Q: What does r2SCAN molecular dynamics give for the recoil ejection of Al from the surface of bare Al(100) (kick along the outward normal to the Al atom, which has 12 Al-Al bonds to the surface and lies 2.03 Å below the highest atom, 1.27 nm² cell at 0 K, one trajectory after a recoil of 12.36 eV)?
A: The normal component of the Al kinetic energy after 51.96 fs is 4.48 eV, the normal component of the Al kinetic energy after 60.12 fs is 3.94 eV, the normal component of the Al kinetic energy after 70.64 fs is 3.33 eV, the normal component of the Al kinetic energy after 80.14 fs is 2.87 eV, the normal component of the Al kinetic energy after 92.55 fs is 2.37 eV and the normal component of the Al kinetic energy after 106.24 fs is 1.94 eV.

Task: estimate the r2SCAN molecular dynamics result for the recoil ejection of Al from the surface of clean NiAl(110) surface after addition of 4.3 Cl/nm² (kick along the outward normal to the Al atom, which has 6 Al-Ni, 4 Al-Al and 1 Al-Cl bonds to the surface and lies 1.92 Å below the highest atom, 0.92 nm² cell at 0 K, one trajectory after a recoil of 9.264 eV).
Answer: normal component of the Al kinetic energy after 62.24 fs 2.42 eV, normal component of the Al kinetic energy after 75.4 fs 1.97 eV, normal component of the Al kinetic energy after 89.4 fs 1.58 eV, normal component of the Al kinetic energy after 104.1 fs 1.33 eV, normal component of the Al kinetic energy after 121.49 fs 1.11 eV and normal component of the Al kinetic energy after 141.69 fs 0.96 eV